First-principles data

When surface decomposition of CC(O)CC(CF2)O* to CCCC(CF2)O* + O* on the Al termination of θ-CuAl2(001) is calculated with rev-vdW-DF2 (remark: this method missed its lab check; the surface itself rearranges; only an estimate, as no saddle converged), the reaction barrier measured from the adsorbed reactant is 0.56 eV.

We ran RPBE//rev-vdW-DF2 on the surface reaction AlCl3(ads) → AlCl2(ads) + Cl(ads) on NiAl(110) (Al/Ni termination, Al precoverage 12.8 nm⁻²) (lateral cell area: 0.94 nm²) (remark: the barrier may be too high, as the path starts above the reactants' lowest state; the surface itself rearranges) and found that its reaction barrier measured from the adsorbed reactant is 0.56 eV, its transition-state level on the energy profile, with the gas-phase reactant as zero is -0.40 eV and its transition-state energy relative to that on the clean surface, both referenced to the gas phase is -0.08 eV.